Simulation summary

MnCuP [Pnma] by GGA-PBEsol -> D(E) averaged from about 0.4 eV below to about 0.4 eV above E_F 0.498 states/eV per atom, near-E_F spin polarization -32.26 %, maximum local spin moment 1.212 μB
Hf3AlC2 MAX phase [P63/mmc] by WC -> D(E) averaged from about 0.4 eV below to about 0.4 eV above E_F 0.253 states/eV per atom
Ru2Cd2O7 [Fd-3m, #227] by r²SCAN -> D(E) averaged from about 0.4 eV below to about 0.4 eV above E_F 0.626 states/eV per atom
V2ZrH4 [I41/a, #88], +2.4% biaxial strain in the (110) plane by GGA-PBE -> D(E) averaged from about 0.4 eV below to about 0.4 eV above E_F 0.531 states/eV per atom, E_strained − E_unstrained 7.155 meV per atom, mean in-plane stress σ_∥ (positive = tensile) 5.867 GPa
Bi5SbAs6 [Cm] by GGA-PBE -> D(E) averaged from about 0.4 eV below to about 0.4 eV above E_F 0.176 states/eV per atom
Sb3Al3P5As [Pmm2, #25], on the lattice of Ga3Al3P5As by r²SCAN -> D(E) averaged from about 0.4 eV below to about 0.4 eV above E_F 0.294 states/eV per atom
delta-Ni2Si, +1% uniaxial strain along [001], other dimensions held by GGA-PBEsol -> D(E) averaged from about 0.4 eV below to about 0.4 eV above E_F 0.421 states/eV per atom, E_strained − E_unstrained 1.049 meV per atom, applied uniaxial stress (σ > 0 for tension) 3.449 GPa
Nb2HfPb3O9 [Cmmm, #65] by r²SCAN -> D(E) averaged from about 0.4 eV below to about 0.4 eV above E_F 0.310 states/eV per atom
TiNbSi4 [Pmma], -4.5% biaxial strain in the (001) plane by r²SCAN -> D(E) averaged from about 0.4 eV below to about 0.4 eV above E_F 0.333 states/eV per atom, E_strained − E_unstrained 78.97 meV per atom, mean in-plane stress σ_∥ (positive = tensile) -19.87 GPa
Pb3Si3P8 [P-6, #174] by GGA-PBEsol -> D(E) averaged from about 0.4 eV below to about 0.4 eV above E_F 0.403 states/eV per atom
FeMn2Te3 [R-3c, #167] by r²SCAN+rVV10 -> D(E) averaged from about 0.4 eV below to about 0.4 eV above E_F 0.660 states/eV per atom, near-E_F spin polarization -24.60 %, maximum local spin moment 3.705 μB
CuCoTe4 [P21/c, #14] by GGA-PBE -> D(E) averaged from about 0.4 eV below to about 0.4 eV above E_F 0.411 states/eV per atom
MoW3Si8 [Cmmm, #65], -0.5% biaxial strain in the (100) plane by r²SCAN (remark: doubtful: the average over energy may be far from the value at the Fermi level itself, and can even change the other way) -> D(E) averaged from about 0.4 eV below to about 0.4 eV above E_F 0.089 states/eV per atom
MoPtSe3Te [P3m1, #156] by PBE+SOC -> D(E) averaged from about 0.4 eV below to about 0.4 eV above E_F 0.346 states/eV per atom
Ni6Co3Fe2Mn [Pmm2, #25], on the lattice of MnFe2Pt3Ni6 by GGA-PBE -> D(E) averaged from about 0.4 eV below to about 0.4 eV above E_F 0.966 states/eV per atom, near-E_F spin polarization -49.64 %, maximum local spin moment 3.382 μB
NbIr2RuO8 [Cmmm, #65] by GGA-PBE -> D(E) averaged from about 0.4 eV below to about 0.4 eV above E_F 0.396 states/eV per atom
AlV2 [P42/mnm, #136] by GGA-PBEsol -> D(E) averaged from about 0.4 eV below to about 0.4 eV above E_F 1.010 states/eV per atom
Ni7Pt2Fe3 [Pmmm, #47], on the lattice of Fe3Co2Ni7 by GGA-PBE -> D(E) averaged from about 0.4 eV below to about 0.4 eV above E_F 0.906 states/eV per atom, near-E_F spin polarization -51.04 %, maximum local spin moment 2.889 μB
Ga2SbB3As6 [P3m1, #156] by PBE+D2 -> D(E) averaged from about 0.4 eV below to about 0.4 eV above E_F 0.404 states/eV per atom
HfZr2GeSe8 [R3m], at 4 GPa by GGA-PBE -> D(E) averaged from about 0.4 eV below to about 0.4 eV above E_F 0.362 states/eV per atom
InB2N3 [P-6m2, #187], on the lattice of GaB2N3 by r²SCAN+rVV10 -> D(E) averaged from about 0.4 eV below to about 0.4 eV above E_F 0.306 states/eV per atom
Ni2CoRuSi8 [P2/m, #10], +2.4% biaxial strain in the (001) plane by SCAN -> D(E) averaged from about 0.4 eV below to about 0.4 eV above E_F 0.287 states/eV per atom
MoSn4S10 [P-3m1], at 6 GPa by rVV10 (remark: doubtful: the average over energy may be far from the value at the Fermi level itself, and can even change the other way) -> D(E) averaged from about 0.4 eV below to about 0.4 eV above E_F 0.193 states/eV per atom
AgCo [P-6m2, #187], spins ferromagnetic by GGA-PBEsol -> D(E) averaged from about 0.4 eV below to about 0.4 eV above E_F 1.142 states/eV per atom, near-E_F spin polarization -73.47 %, maximum local spin moment 1.777 μB